At the PET-MAD corrected by r2SCAN, by classical dynamics level, orthorhombic NiGe (space group Pnma) (temperature: 1100) shows a mean linear thermal expansion coefficient from 300 to 1100 K by molecular dynamics with a DFT-corrected potential of 15.9 10⁻⁶/K.